{"compound": "ZrIBr", "space_group": "R-3m", "method": "r²SCAN+rVV10", "ρ_calc [g/cm^3]": 5.92, "decomposition energy ΔEd (compound minus competing phases) [meV atom⁻¹]": 39, "cohesion energy [eV per atom]": 4.21}
{"compound": "Cs2ReO2F4", "space_group": "C2/m", "method": "DFT-r2SCAN", "ρ_calc [g/cm^3]": 5.45, "decomposition energy ΔEd (compound minus competing phases) [meV atom⁻¹]": 67, "cohesion energy [eV per atom]": 4.54}
{"compound": "LiBAs2", "space_group": "Pm", "system": "no spin", "method": "DFT-r2SCAN", "ρ_calc [g/cm^3]": 4.14, "cohesion energy [eV per atom]": 3.62}
{"compound": "NpRuZn", "space_group": "Imma", "method": "DFT-PBE", "ρ_calc [g/cm^3]": 13.06, "decomposition energy ΔEd (compound minus competing phases) [meV atom⁻¹]": -6, "cohesion energy [eV per atom]": 4.45, "density of states at the Fermi energy [per eV per atom]": 1.66}